{"formula": "Al2GaPAs2", "sg": "Imm2", "case": "+6.75% shear strain between [100] and [001]", "xc": "DFT-PBEsol", "remark": "doubtful", "average high-frequency dielectric constant": 10.26, "polarization-averaged long-wavelength refractive index": 3.204}